First-principles data

| crystal | space group | case | functional | remark | result |
|---|---|---|---|---|---|
| Au-Ag-Cu-In compound Au₉Ag₂CuIn₃ | P3m1, #156 | - | MACE-MPA-0 (machine-learned potential) | - | ΔH_f 0.0 eV atom⁻¹ |
| zinc chromium oxide ZnCr₂O₄ | Fd3̄m, #227 | moments aligned ferromagnetically | HSE03 | - | net magnetization 0.9 Bohr magnetons per atom |
| ytterbium zirconium tungsten oxide YbZrWO₆ | P4mm, #99 | with the lattice vectors of YbTiWO₆ | r²SCAN | doubtful | density of states within about 0.2 eV of the Fermi energy 0.038 states/eV per atom |
| HgZnS2 | P3m1 | -0.8% uniaxial strain along [0001] | PW91 | - | atomic volume 23 A^3/atom |